First-principles data

At the r2SCAN+rVV10 level, an inhibitor layer of 1-hexyne (bound by BuCCH + H* → C6H11*) on OH-terminated amorphous SiO2 (4.1 OH nm⁻²) (1.45 nm² of surface per supercell) (remark: this method missed its lab check on layers' densities and losses; one patch of a glass that a learned potential made; the slab has a lower form; this layer may not form) shows a stepwise reaction energy per added molecule for a coverage increase from 0 to 0.7 molecules/nm² of -1.94 eV, a stepwise reaction energy per added molecule for a coverage increase from 0.7 to 1.4 molecules/nm² of -1.58 eV, a stepwise reaction energy per added molecule for a coverage increase from 1.4 to 2.1 molecules/nm² of -1.77 eV, a stepwise reaction energy per added molecule for a coverage increase from 2.1 to 2.8 molecules/nm² of -1.67 eV, a stepwise reaction energy per added molecule for a coverage increase from 2.8 to 3.4 molecules/nm² of -1.56 eV and a stepwise reaction energy per added molecule for a coverage increase from 3.4 to 4.1 molecules/nm² of -1.07 eV.
At the HSE06-D3(BJ)//r2SCAN+rVV10 level, an inhibitor layer of acetic acid (bound by AcOH + OH* → C2H3O2* + H2O) on amorphous Al2O3 with 7.2 OH per nm² (1.11 nm² cell) (remark: r2SCAN+rVV10 missed its lab check on layers' densities and losses; one patch of a glass that a learned potential made; the full layer is unfavourable at 200 °C and 100 Pa; the slab has a lower form) shows a stepwise reaction energy per added molecule for a coverage increase from 4.5 to 5.4 molecules/nm² of 0.15 eV and a stepwise reaction energy per added molecule for a coverage increase from 5.4 to 6.3 molecules/nm² of 0.46 eV.
According to r2SCAN+rVV10 on rev-vdW-DF2 geometries, an ordered monolayer of the amine C10H6F17N (R-NH2 → RNH2*, R = 1H,1H,2H,2H-perfluorodecyl) on bare monoclinic HfO2(-111) (remark: not checked against measurements; a small difference, which magnifies errors) has a ΔE_rxn per additional molecule for a coverage change from 2.29 to 3.44 nm⁻² (exothermic if negative) of -1.6 eV.
At the optB88-vdW//r2SCAN+rVV10 level, an inhibitor layer of pinacolborane (bound by HBpin → BC6H12O2* + ½ H2) on clean W(110) surface (1.48 nm² of surface per supercell) (remark: r2SCAN+rVV10 missed its lab check on layers' densities and losses; this form may be reached only by further steps) shows a stepwise reaction energy per added molecule for a coverage increase from 0 to 0.7 molecules/nm² of -1.81 eV, a stepwise reaction energy per added molecule for a coverage increase from 0.7 to 1.3 molecules/nm² of -1.90 eV, a stepwise reaction energy per added molecule for a coverage increase from 1.3 to 2 molecules/nm² of -1.74 eV and a stepwise reaction energy per added molecule for a coverage increase from 2 to 2.7 molecules/nm² of -0.71 eV.